Q: What does revPBE give for B2 PdCu (biaxial ε∥ = +2%, (001) plane)?
A: The mean Fermi velocity is 3.641 10⁵ m/s and the energy relative to the unstrained cell is 2.542 meV/atom.

Task: estimate the r²SCAN result for ZrCl (#216) (remark: doubtful).
Answer: mean Fermi velocity 3.296 10⁵ m/s

Task: estimate the PBE result for Zr₂Ag (#139) (remark: doubtful).
Answer: mean Fermi velocity 4.053 10⁵ m/s

Q: What does LDA give for rock-salt ZnS (#225)?
A: The mean Fermi velocity is 4.045 10⁵ m/s.

Q: What does PBE give for Cd₃Pd (#221) (remark: doubtful)?
A: The mean Fermi velocity is 11.95 10⁵ m/s.

Task: estimate the rev-vdW-DF2 result for ZrN (#194) (under uniaxial strain of +0.5% in the [0001] direction) (remark: doubtful).
Answer: mean Fermi velocity 4.666 10⁵ m/s

Task: estimate the WC result for AlCuTa₂ (#47) (remark: doubtful).
Answer: mean Fermi velocity 3.657 10⁵ m/s

Q: What does LDA give for AlTl₃ (#187)?
A: The mean Fermi velocity is 8.605 10⁵ m/s.